Simulation summary

| formula | case | method | shortest bond from adsorbate N to surface Ir [Å] |
|---|---|---|---|
| EtNH2 adsorbed on bare Ir(111) | intact molecule, surface coverage 0.98 nm^-2 | vdW-DF2 | 2.24 |